## single Co adatom on Sn-substituted Cu(100) (Sn in 1/4 of the top layer)
r²SCAN+rVV10 results
remark: not checked against measurements; the adatom is metastable, as it's lower once it enters or rearranges the surface; the added element's arrangement is assumed
ΔE_hop, easy direction: 0.560 eV
exchange diffusion barrier with a surface atom: 0.428 eV

## 4H-SiC, P_Si–V_Si pair, 4H polytype, charge 0, spin 3/2, on the hexagonal site of Si and the quasi-cubic site of Si, about Cs symmetry, nucleus: C with 1 P at 1.75 Å and 2 Si at 1.86 Å, 3.4 Å from the atom with the most spin
r²SCAN on HSE06 geometries results
spin density integrated over the atom's Voronoi cell: 0.394 electrons

## α-cristobalite SiO2(101) with 4.9 single silanols per nm², reaction O-Si(SiCl3)Cl2* + NH3 → O-Si(SiCl3)Cl(NH2)* + HCl (co-reactant's ligand exchange; following O-H* + Si2Cl6 → O-Si(SiCl3)Cl2* + HCl; the grafted Si is bonded to one O of the surface; SiCl3 = trichlorosilyl), 1.63 nm² cell
HSE06-D3(BJ)//r²SCAN+rVV10 results
remark: r2SCAN+rVV10 missed its lab check on barriers; the saddle covers only part of the step
activation energy from the adsorbed state: 0.69 eV
transition state energy with respect to the isolated reactants: -0.22 eV
E_a,rev (from an intermediate): 0.57 eV
overall activation energy, largest rise from any state to a later one, with desorption included: 1.08 eV

## gaseous pentacarbonyliron (Fe(CO)5), Fe atom (bonded to 5 C), gas phase, single molecule
RPBE ΔSCF on r²SCAN+rVV10 geometries results
remark: its calibration, in a metal, may not carry over; less sure for a transition metal in a compound
Fe 2p3/2 core ionization energy (vacuum-level reference, calibrated using one measured peak): 715.94 eV

## bare Mo(110) surface, C atom (bonded to 2 F and C, and to Mo of the surface) of intact adsorbed hexafluorobutadiene, surface concentration Γ = 0.89 nm⁻²
PBEsol ΔSCF on r²SCAN+rVV10 geometries results
remark: its lab check passed, but had no case like this; at best metastable, as a reacted form is lower
BE(C 1s) relative to the Fermi edge with single-line experimental calibration: 287.59 eV

## low-k organosilicate glass (SiCOH) with a 1:1 CH3:Si ratio (Si₂₂C₂₂O₃₃H₆₆ supercell), reaction Si-CH3 + H2O → Si-OH + CH4 of one molecule with one Si-CH3 bond, for one representative 1.84 Å Si–C bond, attacked Si coordinated by 3 O and 1 C, leaving C by 3 H and 1 Si, at 111°, 111° and 111° to the breaking bond
r²SCAN on r²SCAN+rVV10 geometries results
remark: the same calculation in r2SCAN+rVV10 missed its lab check on reaction energies; the glass is a bond-switching model
reaction energy ΔE (from the isolated molecule and bare glass, byproduct released as gas, negative if favorable): -1.29 eV

## intermediate in the aqueous cleavage of the B-O bond of B(OH)2-OSi(OH)3 (a cluster model of borosilicate glass) by OH⁻, 3 further explicit waters, etchant at 1 mol/L, associative path; at this point: adduct
B3LYP-D4/C-PCM results
interatomic distance r(B-O) for the bond to the departing group: 1.471 Å

## Si0.5Ge0.5(100)-(2×1), with one H on each dimer atom, C atom (in C3H7O2; bonded to 3 H and C) of reacted EtCOOH (turned into C3H7O2 (with H from the slab, on Si)), coverage 0.82 per nm²
r²SCAN on r²SCAN+rVV10 geometries results
remark: one random arrangement of the alloy; other products may be lower
ground-state q_Bader(C): -0.02 e
final-state Bader charge of C, including the core-hole charge: -1.12 e
Bader electrons gained by the adsorbate upon core-hole creation (overestimates the charge transfer): 0.09